First-principles data

## monoclinic gallia, Fe_Ga defect, charge +1, spin 2, on the Ga site with 6 O at a mean 2.00 Å, about C1 symmetry, nucleus: O with 2 Ga at 1.84 to 1.94 Å and 1 Fe at 1.96 Å, 1.96 Å from the atom with the most spin
PBEsol on HSE06 geometries results
remark: the ground state is unsure
isotropic ¹⁷O hyperfine coupling a: -20.3 MHz
axial ¹⁷O hyperfine coupling b (A∥ = a + 2b): -3.32 MHz
quadrupole coupling eQVzz/h of ¹⁷O: 3.85 MHz
net spin on the atom (in its Voronoi cell): 0.225 electrons

## SrHfO3 (perovskite, 8 f.u.) with Mg-for-Hf substitution (×1) and O vacancy (×1), most favorable arrangement found, cell and ions relaxed, space group P1, pseudo-cubic axes with a ≤ b ≤ c, monodomain fixed-strain response at 0 K
DFT (PBEsol) results
remark: the same calculation in r2SCAN+rVV10 missed its lab check
lowest principal static permittivity: 22.3
middle principal static permittivity: 26.8
highest principal static permittivity: 30.0

## oxygen-deficient wurtzite ZnO (4.17% of O sites vacant, no charge compensation), unstrained single-domain Zn48O46 supercell
DFT (r2SCAN) results
remark: not checked against measurements
piezoelectric constant e33: 1.19 C/m²
piezoelectric constant e31: -0.54 C/m²
piezoelectric constant e15: -0.42 C/m²
piezoelectric constant e31,f of a clamped film: -1.13 C/m²

## AlSb (F-43m), O on Sb's site, with the pure elements as reservoirs
r2SCAN+rVV10 with HSE06 band edges results
remark: not checked against measurements
formation energy with Fermi level in mid gap: -1.54 eV
most stable charge with Fermi level in mid gap: -1 e

## pristine anatase TiO2(101), Cl atom (bonded to Mo) of intact adsorbed MoO2Cl2, adsorption density 0.86 nm⁻²
r2SCAN+rVV10 results
remark: partly dissociated, with a bond stretched by over 18%
bond length Cl-Mo: 2.26 Å
height above the adsorbate-free surface's top heavy atom: 3.1 Å

## Co (Fm-3m), (111) surface, 16.0 Å slab, relaxed in the 1×1 cell, cut between atomic planes 2.00 Å apart
DFT (PBEsol) results
work function: 5.19 eV
expt.: Co (fcc, Fm-3m): work function = 5 eV

## amorphous ternary oxide containing gallium and zinc in a mole ratio of 1 to 1, Zn atom (bonded to 4 O; to 5 O without the defect; 2.20 Å from the defect) at an O vacancy (charge 0; the missing O was bonded to 1 Ga and 2 Zn; nearest metals Ga at 1.4 Å, Zn at 1.6 Å, Zn at 2.2 Å, Ga at 3.1 Å and Ga at 3.5 Å)
HSE06 on r2SCAN geometries results
remark: such values missed their lab check; a learned potential made the glass
quadrupole coupling C_Q of ⁶⁷Zn: -26.5 MHz

## clean C54-TiSi2(001) slab, surface Ti atom (bonded to 8 Si, and to O of the adsorbate; level with the adsorbate-free surface's top heavy atom) beside intact adsorbed H2O2, adsorption density 0.64 nm⁻²
RPBE ΔSCF on r2SCAN+rVV10 geometries results
remark: its lab check passed, but had no case like this; the thin slab distorts; the surface is metastable, as it has a lower form; its calibration, in a metal, may not carry over; at best metastable, as a reacted form is lower
core-level Ti 2p3/2 binding energy (from the Fermi level, calibrated to one measured line): 453.96 eV

## fluorine substituting for oxygen in amorphous indium zinc oxide with In:Zn = 5:1, O site, d(O–Zn) = 1.87, 1.91 Å and d(O–In) = 2.03 Å in the pristine structure, EF = E_CBM, chemical potentials from ½F2 and ½O2
HSE06 (relaxed in HSE06) results
remark: a learned potential made the glass; not checked against measurements; one site in one model
formation energy (charge +1): -1.90 eV

## the gas-phase dissociative ionization e⁻ + Hf(NMe2)2(OMe) → Hf(NMe2)2⁺ + OCH3 + 2 e⁻
B2GP-PLYP-D3(BJ)//ωB97X-D3(BJ) results
remark: not checked against measurements
thermochemical threshold energy at 0 K: 10.72 eV

## dissociative electron attachment to gas-phase CF3CHFCF3 yielding F⁻ and CF3CHCF3, parent molecule: 1,1,1,2,3,3,3-heptafluoropropane
r2SCAN-D4//ωB97X-D3(BJ) results
remark: not checked against measurements
thermochemical threshold energy at 0 K: 1.17 eV

## TiN (Fm-3m), Si migration by the vacancy mechanism, on N's site, paired with a vacancy of N, rich limits set by the pure elements or spontaneous vacancies, ignoring other compounds
PBEsol on r2SCAN geometries results
remark: the same calculation in r2SCAN missed its lab check; diffusion in real samples may be far faster
activation energy of diffusion with equilibrium vacancies (Ti-rich): 2.49 eV
activation energy of diffusion with equilibrium vacancies (N-rich): 5.03 eV

## an adlayer of SiF on Ru/Si-terminated CsCl-type RuSi(110), 0.97 nm² cell
optB88-vdW//rev-vdW-DF2 results
remark: not checked against measurements
mean formation energy per adsorbate (1.0 per nm², against HF(g), SiH4(g) and H2(g)): -1.73 eV
mean formation energy per adsorbate (4.1 per nm², against HF(g), SiH4(g) and H2(g)): -1.71 eV
mean formation energy per adsorbate (8.2 per nm², against HF(g), SiH4(g) and H2(g)): -1.63 eV

## nitrided SiO2 on the (0001) and (000-1) faces of 4H-SiC, Si atom (bonded to 4 C at 1.85 to 1.91 Å; 4.8 Å from the defect's centre; 5.8 Å into the 4H-SiC from the interface at the Si face (0001) of 4H-SiC) at interstitial H (charge -1; 2.5 Å into the 4H-SiC from the interface at the Si face (0001) of 4H-SiC) in a stack
hybrid DFT (HSE06) results
remark: one small model of the interface
intrinsic-atomic-orbital (IAO) charge of Si (ground state): 1.05 e

## AlEt3 adsorbed on dried amorphous SiO2, with strained, exposed Si and 1.4 free OH per nm², non-dissociative adsorption, θ = 0.69 nm⁻²
ωB97M-V//r2SCAN+rVV10 results
remark: the same calculation in r2SCAN+rVV10 missed its lab check; one small patch, and a learned potential made the glass; counts from the monomer, though the vapour can be largely dimers; the surface is metastable, as it has a lower form; at best metastable, as a reacted form is lower in r2SCAN+rVV10
adsorption energy (negative if bound): -1.23 eV

## Ru(0001)-(1×1)-H with H in all fcc hollows, C atom (in C3H2CoNO4; bonded to O and Co; one of 3 alike) of reacted Co(CO)3(NO) (turned into C3HCoNO4 (with H from the slab, on H and Ru)), adsorption density 0.99 nm⁻²
PBEsol ΔSCF on r2SCAN+rVV10 geometries results
remark: not checked against measurements; other products may be lower
core-level C 1s binding-energy shift (relative to C bonded to O and Co in gaseous Co(CO)3(NO), after adding the adsorbate-free surface's work function): -2.36 eV

## CpAl(CH3CH(CH2)CH3)2 on Al/Rh-terminated RhAl(110)
rev-vdW-DF2 results
remark: this method missed its lab check on binding energies; some starts fell apart, so it may be short-lived
harmonic free energy of adsorption at 10 Pa (200 °C): -1.05 eV
harmonic free energy of adsorption at 10 Pa (300 °C): -0.72 eV
harmonic free energy of adsorption at 10 Pa (400 °C): -0.40 eV

## H at an interstitial site in amorphous In-Ga-Zn oxide (In:Ga:Zn = 1:2:1 at. ratio), 171-atom supercell, sample 7
HSE06 + transition-state theory with r2SCAN prefactors results
remark: a learned potential made the glass; the activation energy is too high, to judge by measurements
log10 of the defect's diffusivity in cm²/s (at 100 °C, Fermi level at the conduction band minimum, with trapping at charge -1): -16.9
log10 of the defect's diffusivity in cm²/s (at 300 °C, Fermi level at the conduction band minimum, with trapping at charge -1): -11.5
log10 of the defect's diffusivity in cm²/s (at 400 °C, Fermi level at the conduction band minimum, with trapping at charge -1): -10.1

## Al (aluminium) (Fm-3m), unsupported nanowire of diameter 1.03 nm with its axis along [100], made, 21 atoms/cell
RPBE on rescaled r2SCAN geometries results
density of states at the Fermi level: 0.790 states/(eV atom)

## zb-GaN:Sr,Ti with Sr on 12.5% and Ti on 12.5% of cation sites, fully relaxed, single Ga36Sr6Ti6N48 SQS
DFT-LDA results
remark: not checked against measurements
lattice constant a: 4.586 Å

## D023-ZrGa3 (I4/mmm), r2SCAN structure
PBEsol + Boltzmann transport with a constant mean free path results
remark: the same calculation in r2SCAN missed its lab check; so anisotropic that a polycrystal's value can lie far from the mean
ordinary weak-field Hall coefficient at 295 K (negative if electron-like) (field along a): -2.20 ×10⁻¹⁰ m³/C
ordinary weak-field Hall coefficient at 295 K (negative if electron-like) (field along c): -0.338 ×10⁻¹⁰ m³/C
ordinary weak-field Hall coefficient at 295 K (negative if electron-like) (averaged over directions): -1.58 ×10⁻¹⁰ m³/C

## N_O in amorphous In-Ga-Zn-O (In:Ga:Zn = 2:1:2), EF = E_CBM, chemical potentials from ½N2 and ½O2, O site with bonds of 1.94 Å to Ga, 1.98 and 1.99 Å to Zn and 2.22 Å to In before substitution
HISS results
remark: a learned potential made the glass; not checked against measurements, and a related check on crystals missed; one site in one model
formation energy (charge -1): 3.81 eV

## antipolar Pbca HfO2 (100) slab in vacuum (6 cation layers), top and bottom surfaces each with 1 H2O added per 26 Å², Miller indices of the 10.0 × 5.2 × 5.0 Å cell
PBEsol on r2SCAN+rVV10 geometries results
remark: not checked against measurements; sensitive to the arrangement of H
magnitude of the difference between its faces' vacuum levels: 0.00 eV

## InGaZnO4 (indium gallium zinc oxide) (P2/m), H_i–V_In center, Ga and Zn ordered in rows, charge -1, spin 1/2, on the In site with 6 O at a mean 2.19 Å, about Cs symmetry, nucleus: Zn with 5 O at 1.97 to 2.20 Å, 2.02 Å from the atom with the most spin
PBEsol on HSE06 geometries results
remark: the isotropic part lacks core polarization
isotropic ⁶⁷Zn hyperfine coupling a: -24.6 MHz
axial ⁶⁷Zn hyperfine coupling b (A∥ = a + 2b): 6.52 MHz

## amorphous 1:3:6 indium-gallium-zinc oxide, O atom (bonded to 4 Zn; 2.63 Å from the defect) at interstitial H (charge -1; as H on metal; nearest metals Ga at 1.6 Å, Zn at 2.0 Å, Zn at 2.1 Å, Zn at 3.2 Å and Zn at 3.3 Å)
LAK on r2SCAN geometries results
remark: such values missed their lab check; a learned potential made the glass; usually not the lowest form at this charge
quadrupole coupling C_Q of ¹⁷O: 1.17 MHz

## initially bare NiAl(110), after adsorbing 13.0 Cl per nm², removal of one surface atom as NiCl2(g), 0.92 nm² cell
rev-vdW-DF2//r2SCAN+rVV10 results
remark: not checked against measurements; a rebuilt layer, which a real surface needn't reach; an upper bound; r2SCAN+rVV10's magnetism here may be an artefact
removal energy (at the easiest site found, with any ligands taken from the surface): 3.59 eV

## amorphous Zr2Al2O7, reaction Al-O + NH3 → Al-NH2 + H-O of one molecule with one Al-O bond, at one 1.96 Å bond picked as typical, with the attacked Al bonded to 5 O, and the leaving O to 1 Al and 2 Zr at angles of 102° and 139° to the bond
r2SCAN on r2SCAN+rVV10 geometries results
remark: barely checked against measurements; a learned potential made the glass; other bonds change too; probably about 0.2 eV too low, to judge by coupled cluster on molecules; the search is unsure in glasses with a metal; the attacked bond doesn't fully break
transition-state energy (relative to the free gas and the empty glass): 2.73 eV
activation barrier (from the molecule's lowest state beside the bond): 1.27 eV

## gaseous SO(OH)2, name: sulfurous acid
B2GP-PLYP-D3(BJ)//ωB97X-D3(BJ) results
vertical ionization energy: 11.23 eV
adiabatic ionization energy: 10.27 eV

## clean Si(001)-2×1, reaction SiH3Cl(g) → SiH2Cl* + H* (dissociative adsorption) at the two atoms of one dimer (bare Si and bare Si), 2.36 nm² cell
RPBE//r2SCAN+rVV10 results
remark: not checked against measurements
adsorption energy before reaction (negative if bound): -0.02 eV
reaction energy (from the separated reactants to the product): -1.64 eV

## wz-GaN:Ca,Zr with 12.5% Ca and 12.5% Zr as percentages of all cation sites, zero stress, one Ga36Ca6Zr6N48 special quasirandom structure (SQS), single-domain
DFT (r2SCAN) results
remark: the same calculation in r2SCAN+rVV10 missed its lab check
piezoelectric constant d33: 8.7 pm/V
piezoelectric constant d31: -3.6 pm/V
piezoelectric constant d15: -3.5 pm/V
piezoelectric constant d33,f of a clamped film (along c): 5.57 pm/V

## vacuum-separated ZrO2 (011) slab containing 8 cation layers and constructed from the monoclinic structure (space group P21/c), each face losing 1 O per 38 Å² and gaining 2 F for every O lost
one-shot HSE06 on r2SCAN+rVV10 orbitals and geometries results
remark: this method missed its lab check; the k-mesh can miss a band edge
ionisation energy (from the bulk band edge, mean of both faces): 8.94 eV

## aqueous equilibrium [WO3(OH)]⁻ + C2H4O2 + H2O ⇌ [WO2(C2H3O2)(OH)2(H2O)]⁻, ligand, in any protonation state: acetate
PBE0-D3(BJ)/SMD//B3LYP-D4 with no outer waters results
remark: not checked against measurements, and ωB97M-V/SMD's mean absolute error on binding constants is 8.1 log units
log10 of the equilibrium constant at 25 °C: -1.8